{"compound": "LiMnO4·3H2O(10-10) slab", "space_group": "P63mc", "system": "spin-restricted", "method": "r²SCAN+rVV10", "ionization potential [eV]": 8.10}
{"compound": "Ca3Al2Ge2", "space_group": "Immm", "method": "r²SCAN", "E_form [eV per atom]": -0.61}
{"compound": "Ir3Si2", "space_group": "P-3m1", "method": "r²SCAN", "B_0 [GPa]": 264}
{"compound": "orthorhombic perovskite calcium hafnium sulfide", "method": "r²SCAN", "E_form [eV per atom]": -2.04}
{"compound": "Fe2Ni5Al", "space_group": "I4/mmm", "method": "r²SCAN", "volume [Å^3/atom]": 11.1}
{"compound": "chalcopyrite zinc tin diarsenide", "method": "r²SCAN", "magnetic moment per atom [μ_B/atom]": 0.00}
{"compound": "Hf2TcZn(111) slab", "space_group": "Fm-3m", "method": "r²SCAN", "E_vac − E_F [eV]": 3.57}
{"compound": "magnesium tetraboride", "space_group": "Pnma", "method": "AMSET (on r²SCAN's bands)", "electron mobility in the cell [cm² V⁻¹ s⁻¹]": 80.7, "μ_p in the cell [cm² V⁻¹ s⁻¹]": 209.4}
{"compound": "BaPt5Ge2(103) slab", "space_group": "Immm", "method": "r²SCAN", "E_vac − E_F [eV]": 3.98}
{"compound": "Zn2V4O9", "space_group": "P-1", "method": "r²SCAN+U", "volume [Å^3/atom]": 10.1}
{"compound": "Cs2B12H12", "space_group": "Fm-3", "method": "diffusion Monte Carlo on cohesion (with LDA's fixed nodes)", "E_coh (DMC) [eV per atom]": 4.36}
{"compound": "Li6MgGa2", "space_group": "R-3m", "method": "r²SCAN", "magnetic moment per atom [μ_B/atom]": 0.00}
{"compound": "Mg3PtAg2", "space_group": "P-3m1", "method": "r²SCAN", "magnetic moment per atom [μ_B/atom]": 0.00}
{"compound": "In2AsP", "space_group": "P-4m2", "method": "r²SCAN+rVV10", "volume [Å^3/atom]": 26.8}
{"compound": "Cs2Th2Te5", "space_group": "Cmce", "method": "r²SCAN+rVV10", "B_0 [GPa]": 31}
{"compound": "LiMn3S6", "space_group": "P-3m1", "method": "r²SCAN+rVV10", "E_form [eV per atom]": -0.93}